{"formula": "Mn3FeTa2N6", "sg": "P21", "xc": "hybrid DFT (HSE06)", "calculated energy gap [eV]": 2.06}
{"formula": "Na2H3IO6", "sg": "R3", "xc": "hybrid DFT (HSE06)", "calculated energy gap [eV]": 4.65}